Q: What does rev-vdW-DF2 give for solid Mg(C13H19N2)2 (C13H19N2 has SMILES CC(C)N=c1cccccc1[N-]C(C)C) (molecular crystal, space group P21/c, 4 formula units per primitive cell)?
A: The average Mg-N bond distance is 2.059 Å, the closest intermolecular C···H contact is 2.66 Å, the closest intermolecular H···H contact is 2.15 Å and the closest intermolecular C···C contact is 3.48 Å.